Computed values

Th4SiPTe2 [P2/m] by r2SCAN+rVV10 → Im ε_inter at ħω = 3 eV 8.0, Im ε_inter at ħω = 5 eV 12
CsSi3As3 [Pbam] by r2SCAN+SOC → valence-band spin splitting 0.00 meV, k-linear spin-splitting coefficient of the valence band 0.00 eV Å, CB spin splitting 0.00 meV, spin-splitting coefficient α_CB 0.00 eV Å
Y4RhSb [P21/m] by r²SCAN → density of states at the Fermi energy 0.80 per eV per atom
SrPb(OH)2Br2 [Cm] by r2SCAN shifted to the HSE06 gap → n (λ = 589 nm, E nearly ⊥ ab) 1.94, index of refraction along b at a wavelength of 589 nm 1.99, n (λ = 589 nm, E at 7° to a) 2.05
GaCmO3 [Pnma] by r²SCAN → a-axis electron effective mass 0.36 m_0, electron m* (∥ b) 0.42 m_0, effective electron mass in the c direction 0.44 m_0
Sc6Au5Ga [Cmmm] by r²SCAN → volume 19.3 Å^3/atom
SrLaIn6 [P4/mmm] by r²SCAN → G-modulus 26.6 GPa, tensile modulus 66.7 GPa, ν 0.25, volumetric mass density 6.91 g/cc, bulk modulus under hydrostatic loading 45.1 GPa, universal anisotropy factor A_U 0.11
RuRh2Pt [P4/mmm] by r²SCAN → perceptual lightness L* 91, CIELAB a* (+ red, − green) 0.00, b* (CIELAB color) 3, chroma C* 3
BaCuSbSe3 [Pbam] by r2SCAN+rVV10 → electron effective mass m_n* (density of states) 0.54 m_0, CB effective density of states at room temperature 1e+19 per cm³, energy separation between the two lowest conduction bands 0.23 eV, hole effective mass 2.5 m_0, hole density-of-states effective mass 3.6 m_0, valence-band effective DOS at room temperature 1.7e+20 per cm³
TlSrO2Br [P21/m] by r2SCAN+rVV10 shifted to the HSE06 gap → long-wavelength index of refraction 1.87, electronic contribution to the dielectric constant 3.49, refractive index n (λ = 589 nm) 1.92, birefringence Δn at long wavelengths 0.157, Δn at 589 nm 0.170, Abbe no. 21
Mg3CrN3 [Cmcm] by r²SCAN → volume 11.6 Å^3/atom
YNi4Rh [Cmmm] by r²SCAN → Im ε_inter at ħω = 0.5 eV 80, Im ε_inter at ħω = 0.75 eV 57, Im ε_inter at ħω = 1 eV 46, Im ε_inter at ħω = 1.25 eV 38, Im ε_inter at ħω = 1.5 eV 32, Im ε_inter at ħω = 2 eV 23
Na4Sn2Si3O12 [R-3c] by r²SCAN → zz component of the Sn electric-field-gradient tensor in its principal axis system 3.18 ×10²¹ V/m², electric field gradient asymmetry η at the tin nucleus 0.00, zz component of the Si electric-field-gradient tensor in its principal axis system 0.76 ×10²¹ V/m², electric field gradient asymmetry η at the silicon nucleus 0.50
Ti4Ir5Cu [P4/mmm] by r²SCAN → theoretical band gap 0.00 eV
NaBr7 [P-1] by r2SCAN+rVV10 shifted to the HSE06 gap → index of refraction at 589 nm along a principal axis tilted 31° from b 1.75, n (λ = 589 nm, E at 53° to a) 2.55, refractive index at 589 nm at 11° to the c axis 3.25
NH4Li2Be2F7 [Pnma] by r²SCAN → energy offset between the first and second valence bands 0.00 eV
TbErCF2 [P3m1] by r²SCAN → m* of holes parallel to the (001) plane 1.6 m_0, hole effective mass along the c axis 15 m_0
Hf4GeSe5 [C2/m] by r²SCAN → mean Bader atomic volume of hafnium 13.8 Å3, mean Bader atomic volume of germanium 24.8 Å3, mean Bader atomic volume of selenium 30.4 Å3
NbPd12Ga3 [P4/mmm] by r²SCAN → average Nb Bader charge 1.56 e, average Pd Bader charge -0.30 e, average Ga Bader charge 0.67 e
CsCl-type TmAu [Pm-3m] by r²SCAN → stiffness matrix element C11 152 GPa, stiffness matrix element C12 80.8 GPa, stiffness matrix element C44 40.6 GPa
Cs2KLiTe2 [Ibam] by r2SCAN+rVV10 → zz component of the Te electric-field-gradient tensor in its principal axis system 5.82 ×10²¹ V/m², electric field gradient asymmetry η at the tellurium nucleus 0.82
MgPd15Bi4 [P4/mmm] by r²SCAN → volume 16.8 Å^3/atom
BaIrSnGe [P4/nmm] by r²SCAN → ħω_p (intraband, unscreened) 4.92 eV, smallest principal value of unscreened ħω_p 1.40 eV, lowest plasmon energy 11.55 eV, plasmonic figure of merit −ε′/ε″ at 633 nm 0.37, absorptance averaged over the solar spectrum in the opaque limit 46 %, T_vis of a 10 nm film 37 %
BiBrCl2 [Cm] by HSE06 → theoretical minimum vertical gap between the valence and conduction bands 3.89 eV, theoretical energy gap including spin-orbit interaction 2.86 eV, theoretical smallest direct gap including spin–orbit coupling (SOC) 2.96 eV
VNi9Ga2 [P4/mmm] by r²SCAN → spectral reflectance R(λ) at 450 nm 65 %, spectral reflectance R(λ) at 550 nm 68 %, spectral reflectance R(λ) at 633 nm 69 %, spectral reflectance R(λ) at 650 nm 70 %
SrPdAgIn [R3m] by r²SCAN → bulk elastic modulus 49 GPa
V6Al2C [Immm] by r²SCAN → bulk elastic modulus 166 GPa
HfAu8Zn2 [C2/m] by r²SCAN → density of states at the Fermi energy 0.28 per eV per atom
Sc4CuGa [Cm] by r²SCAN → volume 20.7 Å^3/atom
La3AgSnSe7 [P63] by r2SCAN+rVV10 shifted to the HSE06 gap → refractive index at 589 nm (E ⊥ c) 3.09, refractive index along the c axis at 589 nm 3.08
La6PTe5 [C2/m] by r2SCAN+rVV10 → density of states at the Fermi energy 0.54 per eV per atom
BaAu2BiSb [P21/m] by r2SCAN+rVV10 → first-neighbor distance r(Au–Sb) 2.78 Å, first-neighbor distance r(Au–Bi) 2.84 Å, first-neighbor distance r(Ba–Au) 3.37 Å